Calculated properties

Compound & Symmetry & Functional & Result \\
\hline
TiNa2TeO6 & Fm-3m & DD-r2SCANH & energy at which optical absorption first reaches 10 per micrometre 5.137 eV; reflectivity at 589 nm 10.69 %; refractive index n (λ = 589 nm) 1.971; imaginary refractive index (589 nm) 0.000; refractive index n (λ = 193 nm) 1.728; imaginary refractive index (193 nm) 1.780 \\
Pt3Cs2Se4 & Fmmm & DFT-HSE06 & ρ 7.028 g/cm3; ⟨dNN⟩ 2.768 angstrom; lattice parameter a 6.686 angstrom; cell parameter along the b axis 11.39 angstrom; length of lattice vector c 14.48 angstrom; average nearest-neighbor distance at the 4-coordinate Pt site 2.466 angstrom \\